Calculated properties

Within r2SCAN+rVV10, the cubic SrF2(111)/tetragonal Ba2SnO4(001) interface is found to have a work of separation of 0.38 J m⁻², a shortest distance across the interface of 2.71 angstrom and an interfacial dipole energy of 0.52 eV.

Within r2SCAN+rVV10 with HSE06 band edges, Fm-3m PrN(100) on Fm-3m RbH(100) (remark: 4f levels left out) is found to have a valence band discontinuity ΔE_v (positive if higher in PrN) of 2.04 eV and a conduction band discontinuity ΔE_c (positive if higher in PrN) of -1.44 eV.

Within DFT (r2SCAN), 6H-SiC(0001) with an YZn overlayer is found to have an interfacial energy of 1.36 J m⁻².

Within r2SCAN+rVV10, Au(001)/Ta2Si(112) is found to have a work of separation of 3.40 J m⁻², a W_adh (upper limit 2 × metal surface energy) of 2.79 J m⁻², a θ_c of 0 ° and an interlayer distance at the interface of 1.58 angstrom.

Pa-3 PtP2(100) on P42/nmc ZrO2(001) was studied in r2SCAN+rVV10 with HSE06 band edges, where its valence band discontinuity ΔE_v (positive if higher in PtP2) equals 3.66 eV and its conduction band discontinuity ΔE_c (positive if higher in PtP2) equals -0.28 eV.

WSe2 monolayer contacted by TiN(100) was studied in r2SCAN+rVV10, where its unrelaxed W_sep equals 0.749 J m⁻², its equilibrium interlayer distance d_eq equals 2.941 angstrom, its work function Φ of the contact equals 2.808 eV and its vacuum level shift on adding the 2D layer equals 0.891 eV.

CdI2 on GaSe was studied in HSE06 with r2SCAN's spin-orbit shift, where its theoretical bandgap of GaSe equals 2.983 eV and its theoretical bandgap of CdI2 equals 3.116 eV.

Within r2SCAN+rVV10, the tetragonal BPO4(100)/cubic PbSe(100) interface is found to have a work of separation of 0.23 J m⁻², a shortest distance across the interface of 2.93 angstrom and an interfacial dipole energy of -0.17 eV.

Pnma Sb2Se3(100) on Pnma YScO3(001) was studied in r2SCAN+rVV10 with HSE06 band edges, where its valence band discontinuity ΔE_v (positive if higher in Sb2Se3) equals 1.63 eV and its conduction band discontinuity ΔE_c (positive if higher in Sb2Se3) equals -3.33 eV.

orthorhombic Ge2ON2(110) grown on cubic AlAs(110) was studied in r2SCAN+rVV10 with HSE06 band edges, where its valence band discontinuity ΔE_v (positive if higher in Ge2ON2) equals -2.12 eV and its conduction band discontinuity ΔE_c (positive if higher in Ge2ON2) equals 0.36 eV.

Ni2P on ZnO(0001) was studied in DFT (r2SCAN), where its interfacial energy equals 1.09 J m⁻².

chalcopyrite AgGaTe2(110) grown on chalcopyrite CuInTe2(110) was studied in r2SCAN+rVV10 with dielectric-dependent hybrid r2SCAN band edges (remark: not checked against measurements), where its valence band discontinuity ΔE_v (positive if higher in AgGaTe2) equals -0.25 eV and its conduction band discontinuity ΔE_c (positive if higher in AgGaTe2) equals 0.12 eV.

Ni(111) on BaO-ended BaTiO3(001) (cubic perovskite structure) was studied in r2SCAN+rVV10 (remark: the interface didn't stay intact; this method failed a lab check: a work of adhesion's change between two substrates), where its work of separation equals 0.77 J m⁻², its W_adh (upper limit 2 × metal surface energy) equals 0.77 J m⁻² and its θ_c equals 133 °.

a film of crystalline PdRu on amorphous Al2O3, with 4.5 O/nm² at the interface was studied in r2SCAN with HSE06 band edges (remark: a learned potential made the glass; doubtful), where its E_F − E_v at the interface equals 2.699 eV.

Within r2SCAN+rVV10, the tetragonal VNi3(001)/CsCl-type LiTl(100) interface is found to have a work of separation of 3.05 J m⁻², a shortest distance across the interface of 2.67 angstrom and a work function of VNi3 minus that of LiTl of 0.75 eV.

Within r2SCAN+rVV10, the tetragonal Sn(101)/cubic BAs(111)B interface is found to have a shortest distance across the interface of 2.24 angstrom and an interfacial dipole energy of -0.93 eV.

the cubic AlAs(111)A/trigonal La2O3(0001) interface was studied in r2SCAN+rVV10, where its work of separation equals 1.85 J m⁻², its shortest distance across the interface equals 1.84 angstrom and its interfacial dipole energy equals 1.76 eV.

the 4H-SiC/amorphous Ga0.9Ti0.1O1.55 interface was studied in dielectric-dependent PBE0 (remark: a learned potential made the glass), where its theoretical forbidden gap width of the dielectric equals 4.838 eV.

the cubic ZrO2(111) (distorted by relaxation)/cubic TaN(100) interface was studied in r2SCAN+rVV10 (remark: an idealized interface; this method failed its lab check), where its ion-clamped inverse interfacial capacitance C_i⁻¹ equals -1.9 m²/F and its clamped-ion equivalent oxide thickness change ΔEOT equals -0.7 angstrom.

the tetragonal CuGaS2(110)/monoclinic InNbO4(110) interface was studied in r2SCAN+rVV10, where its work of separation equals 1.16 J m⁻², its shortest distance across the interface equals 1.90 angstrom and its interfacial dipole energy equals 0.66 eV.

Within r2SCAN with HSE06 band edges, Ge(110) with an Y overlayer is found to have an E_c − E_F at the interface of 0.60 eV and an E_F − E_v at the interface of 0.05 eV.

3C-SiC(110) with a TaMoN overlayer was studied in DFT (r2SCAN), where its interfacial energy equals 0.70 J m⁻².

rhombohedral Sr2NI(10-14) grown on cubic TiNiSn(110) was studied in r2SCAN+rVV10 with HSE06 band edges, where its valence band discontinuity ΔE_v (positive if higher in Sr2NI) equals -1.68 eV and its conduction band discontinuity ΔE_c (positive if higher in Sr2NI) equals 0.52 eV.

Within r2SCAN+rVV10 with HSE06 band edges, arsenene monolayer contacted by Fe(110) (remark: this method failed a lab check: a barrier's change between two contacts, against spectra) is found to have an E_c − E_F at the interface of 0.787 eV and an E_F − E_v at the interface of 1.318 eV.